Crystal; Symmetry; Theory; Frequency of the lowest Γ-point optical mode (negative values denote imaginary frequencies) [cm-1]; Phonon contribution to the basal-plane electrical resistivity at 300 K [uOhm cm]; c-axis resistivity due to electron-phonon scattering at 300 K [uOhm cm]; Electron-phonon coupling constant λ; Mean free path of electrons at 300 K [nm]
BaNiSn2; R-3m; PBEsol; 86.38; 16.55; 38.11; 0.284; 9.840